compound, symmetry, system, method, remark, quadrupole coupling eQVzz/h of ⁹¹Zr [MHz]
monoclinic zirconium(IV) oxide, "P21/c, #14", "defect pair of a N dopant on an O site and a Cl dopant on an O site, charge -1, spin 1/2, on the O site with 4 Zr at a mean 2.21 Å and the O site with 3 Zr at a mean 2.09 Å, about C1 symmetry, nucleus: Zr with 7 O at 2.04 to 2.31 Å, 3.27 Å from the atom with the most spin", DD-PBE0 on HSE06 geometries, not checked against measurements, -20.1